When Cu2HgSiSTeSe2 in Cm, monoclinic is calculated with LDA (remark: doubtful: it includes the strain energy of another functional's geometry), the mixing enthalpy with respect to Cm Cu2HgSiSSe3 and Cm Cu2HgSiSTe3 is 5.214 meV/atom.